Computed values

When the etch step (*Ge)(*GeH)2Ge• + BCl3(g) → (*Ge)(*GeH)2GeCl + BCl2(g) (the dangling bond taking Cl from BCl3) on Ge(110) with a monolayer of H (one on each outermost Ge atom) (1.36 nm² surface cell) is calculated with HSE06-D3(BJ)//r2SCAN+rVV10 (remark: this method missed its lab check on barriers; semilocal DFT tends to lower or remove radicals' barriers; the product is barely a minimum), the ΔE‡_rev (adsorbed products → TS) is 0.01 eV.
We ran hybrid DFT (HSE06) on a Si dangling bond (backed by three Si, a model of the Pb1 centre) near the interface of SiO2 on Si(001), model 2 (1.1 Å into the Si from interface 2, total charge 0, reaction: Si• + HF → Si-F + H) (remark: one path at one site in one model; the released atom ends up bonded, not free; an end point may not be fully relaxed; the products have a lower arrangement; not checked against measurements) and found that its reverse barrier is 1.42 eV and its reaction energy is -0.10 eV.
When the reaction Sb(CH3)3(g) → Sb(CH3)2* + CH3* (dissociative adsorption) at two atoms of one trimer (bare As and bare As) on GaAs(111)B-2×2 free of foreign adsorbates (1.66 nm² surface cell) is calculated with r2SCAN+rVV10 (remark: this method missed its lab check on barriers; a lower path may exist; other bonds change too), the reverse barrier is 1.48 eV.
When the reaction O-Mn(EtCp)* + NH3 → O-Mn(NH2)* + EtCpH (co-reactant's ligand exchange; following O-H* + Mn(EtCp)2 → O-Mn(EtCp)* + EtCpH; the grafted Mn is bonded to one O and one OH of the surface) on α-cristobalite SiO2(101) with 4.9 single Si-OH groups per nm² (1.63 nm² surface cell) is calculated with r2SCAN+rVV10 (remark: this method missed its lab check on barriers; a lower path may exist; other bonds change too), the ΔE‡_rev (adsorbed products) is 1.48 eV.
When the etch step HF(g) → F (on 3 Zn) + H (on 1 O), with the surface's O-Zn parted (HF splitting its H-F bond, starting over Zn and O) on wurtzite-structure ZnO(10-10) fluorinated with 11.9 F/nm² (1.34 nm² surface cell) is calculated with RPBE//r2SCAN+rVV10 (remark: not checked against measurements; a higher saddle may lie on the way; a lower path may exist; the saddle covers only a later part of the step; the saddle covers only part of the step; the surface is metastable, as it has a lower form), the reverse barrier is -0.20 eV.
When a Ge dangling bond (backed by two Ge and one Si) near the interface of SiO2 on relaxed Si0.25Ge0.75(001) (0.5 Å into the Si0.25Ge0.75 from interface 2, total charge 0, reaction: Ge-H + HF → Ge-F + H2) is calculated with hybrid DFT (HSE06) (remark: one path at one site in one model; the products have a lower arrangement; not checked against measurements), the reverse barrier is 1.07 eV and the reaction energy is 0.63 eV.
When the ligand transfer Cl* + Al(CH3)3 → CH3* + AlCl(CH3)2, which hands CH3 to a top Hf atom (originally bonded to 4 O and 3 Cl) on chlorinated monoclinic HfO2(-111) surface at a Cl coverage of 9.2 nm⁻² (1.31 nm² surface cell) is calculated with ωB97M-V//r2SCAN+rVV10 (remark: r2SCAN+rVV10 missed its lab check on barriers; a far lower form of the product probably exists; a lower path may exist; includes the strain of a crowded layer), the barrier for the reverse step, starting from the adsorbed products is 0.92 eV.
When the etch step (*Si)SiF3 + HF(g) + HF(g) → *SiH + HF(g) + SiF4(g) (HF breaking the last Si-Si back bond, with a second HF as the proton's relay; once the site has reacted with 2 HF) on Si(111) covered by 1 ML H (one per top Si atom) (1.15 nm² surface cell) is calculated with ωB97M-V//r2SCAN+rVV10 with a CCSD(T) cluster correction (remark: r2SCAN+rVV10 missed its lab check on barriers; the relay never takes the proton), the barrier for the reverse step, starting from the adsorbed products is 3.68 eV.
When a Si dangling bond (backed by three Si, a model of the Pb1 centre) near the interface of Si4O5N2 on Si(001) (1.0 Å into the Si from interface 2, total charge +1, reaction: Si-H → H in one of that atom's back bonds) is calculated with hybrid DFT (HSE06) (remark: one path at one site in one model; the bonds that change differ from those named; this method missed its lab check), the reverse barrier is 0.44 eV.
When a regular C-C bond near the interface of SiO2 on the polar faces of 4H-SiC (model 4) (1.1 Å into the 4H-SiC from interface 1, the Si face, (0001), of 4H-SiC against SiO2, total charge 0, reaction: C-C + H2S → C-SH + H-C) is calculated with DFT (r2SCAN) (remark: one path at one site in one model; an end point may not be fully relaxed; more than one step, with one saddle converged; the path dips below its end; not checked against measurements), the reverse barrier is 1.60 eV.
We ran RPBE on an In dangling-bond defect (two In–P back bonds, one In–O) in the interfacial region of Al2O3 on In-terminated InP(001) (0.4 Å into the InP from interface 2, the lower cation-terminated (001) face of InP against Al2O3, total charge 0, reaction: In• + NH3 → In-NH2 + H) (remark: one path at one site in one model; the released atom ends up bonded, not free; not checked against measurements) and found that its reverse barrier is 0.75 eV.
We ran HSE06-D3(BJ)//r2SCAN+rVV10 on the etch step (*Si)3CH + NF2(g) → (*Si)3C• + NHF2(g) (NF2• taking H) on 4H-SiC(000-1), with one H on each top C atom (0.98 nm² cell) (remark: this method missed its lab check on barriers; on the hexagonally stacked one of this polytype's two terraces; semilocal DFT tends to lower or remove radicals' barriers; the product is barely a minimum) and found that its ΔE‡_rev (adsorbed products → TS) is 0.07 eV.
When the etch step (*Si)Si(OH)3 + H2O(g) → *SiH + Si(OH)4(g) (H2O breaking the last Si-Si back bond; once the site has reacted with 2 H2O) on (2×1)-reconstructed Si0.5Ge0.5(100) surface with each dimer atom terminated by one hydrogen atom (site: Si, initial bonds (Å): O 1.63, O 1.64, O 1.64, Si 2.35, bond broken: 2.35 Å, cell area: 1.22 nm²) is calculated with HSE06-D3(BJ)//r2SCAN+rVV10 with a CCSD(T) cluster correction (remark: r2SCAN+rVV10 missed its lab check on barriers; may include the relief of strain in an etched pit; one random arrangement of the alloy), the ΔE‡_rev (adsorbed products → TS) is 2.53 eV.
We ran ωB97M-V//r2SCAN+rVV10 on the etch step *Ga + *NH2 + HBr(g) → *Ga-Br + NH3(g) (HBr turning NH2 into NH3) on GaN(0001) (0.75 ML NH2 + 0.25 ML NH3, occupying all Ga top sites) (1.05 nm² surface cell) (remark: not checked against measurements; a higher saddle may lie on the way; the polar slab has an unscreened field; the saddle covers only a later part of the step; the saddle covers only part of the step; the saddle may be that of another motion) and found that its barrier for the reverse step, starting from the adsorbed products is 0.95 eV.
We ran DFT (r2SCAN) on an O vacancy near the interface of Al2O3 on As-terminated GaAs(001) (2.5 Å into the amorphous Al2O3 from interface 1, the upper As-terminated (001) face of GaAs against Al2O3, total charge +1, reaction: H in the O vacancy → the vacancy + H on a nearby anion) (remark: one path at one site in one model; the products have a lower arrangement; not checked against measurements) and found that its reverse barrier is 0.58 eV and its reaction energy is 1.57 eV.
When an In dangling-bond defect (two In–P back bonds, one In–O) in the interfacial region of HfO2 on In-terminated InP(001) (0.9 Å into the InP from interface 2, the lower cation-terminated (001) face of InP against HfO2, total charge 0, reaction: In-H → bare In + H in a nearby bond) is calculated with hybrid DFT (HSE06) (remark: one path at one site in one model; the atom ends bonded to another, not bare; the bonds that change differ from those named; the products have a lower arrangement; not checked against measurements), the reverse barrier is 0.88 eV and the reaction energy is 0.97 eV.
When the etch step *Al + *NH2 + HCl(g) → *Al-Cl + NH3(g) (HCl turning NH2 into NH3; once the site has reacted with 1 HCl) on slab of AlN(10-10) with one OH adsorbed at each top-layer Al site and one H at each top-layer N site (0.93 nm² surface cell) is calculated with r2SCAN+rVV10 (remark: not checked against measurements; a barrierless path may exist; includes the relief of any strain from the step before; other bonds change too; the path doesn't form the gaseous product; the surface is metastable, as it has a lower form), the ΔE‡_rev (adsorbed products → TS) is 2.77 eV.
When an O vacancy close to the o-Hf0.5Zr0.5O2(100)/a-Al2O3 heterointerface (0.8 Å into the orthorhombic Hf0.5Zr0.5O2 from interface 1, total charge +1, reaction: H in the O vacancy → the vacancy + H on a nearby anion) is calculated with hybrid DFT (HSE06) (remark: one path at one site in one model; a higher saddle may be missing; the products have a lower arrangement; not checked against measurements), the reverse barrier is 0.56 eV.
When the etch step (*N)2(*NH)SiF + HF(g) → (*N)(*NH)SiF2 + *NH (HF breaking the Si-N back bond (to *N)) on Si3N4 (amorphous, surface F: 4.3 nm⁻², surface NH: 4.3 nm⁻²) (1.16 nm² slab cell, reaction at the Si with starting bonds of 1.59 Å to F and 1.69, 1.80 and 1.84 Å to N, of which the 1.80 Å one is cleaved) is calculated with HSE06-D3(BJ)//r2SCAN+rVV10 (remark: r2SCAN+rVV10 missed its lab check on barriers; a ligand bridges two atoms, which the equation doesn't show; its edge-sharing tetrahedra may be unusually reactive; one patch of a glass that a learned potential made; one site of one small amorphous model; the surface is metastable, as it has a lower form), the reverse barrier is 1.09 eV.
When a germanium dangling bond back-bonded to three oxygen atoms near the interface of GeO2 with Ge(001) (3.7 Å into the amorphous GeO2 from interface 2, total charge 0, reaction: Ge• + H2O → Ge-OH + H) is calculated with LC-ωPBE (remark: one path at one site in one model; the released atom ends up bonded, not free; not checked against measurements), the reverse barrier is 1.62 eV.
We ran HISS on an As dangling bond (backed by one Al, one Ga and one In) near the interface of Al2O3 on As-terminated In0.5Ga0.5As(001) (1.0 Å into the In0.5Ga0.5As from interface 2, the lower As-terminated (001) face of In0.5Ga0.5As against Al2O3, total charge 0, reaction: As• + H2S → As-SH + H) (remark: one path at one site in one model; the released atom ends up bonded, not free; an end point may not be fully relaxed; the end is hardly a minimum; the climb out of an intermediate well exceeds this barrier; more than one step, with one saddle converged; HSE06 and r2SCAN have different tops; no saddle lies above both ends; not checked against measurements) and found that its reverse barrier is 0.13 eV.
When the reaction O-H* + Ti(OiPr)4 → O-Ti(OiPr)3* + iPrOH (first ligand exchange) on chlorinated α-Al2O3(0001), with 5.1 terminal Cl and 5.1 bridging OH per nm² (1.37 nm² cell) is calculated with ωB97M-V//r2SCAN+rVV10 (remark: r2SCAN+rVV10 missed its lab check on barriers; a higher saddle may lie on the way; a lower path may exist; the saddle covers only a later part of the step; the saddle covers only part of the step), the ΔE‡_rev (adsorbed products) is 2.32 eV.
When a Si dangling bond (backed by three Si) near the interface of HfO2 on Si(001) (0.7 Å into the Si from interface 2, the lower (001) face of Si against HfO2, total charge 0, reaction: Si-H → H in one of that atom's back bonds) is calculated with hybrid DFT (HSE06) (remark: one path at one site in one model; the products have a lower arrangement; this method missed its lab check), the reverse barrier is 0.04 eV and the reaction energy is 1.25 eV.
When the reaction CBr4(g) → CBr3* + Br* (dissociative adsorption; CBr3 goes to the P atom and Br to the In atom) at two top atoms that face each other across a trough (bare In and bare P) on clean InP(110) surface (1.47 nm² surface cell) is calculated with HSE06-D3(BJ)//r2SCAN+rVV10 (remark: r2SCAN+rVV10 missed its lab check on barriers; other bonds change too), the backward barrier, largest climb from a minimum to a saddle is 2.07 eV.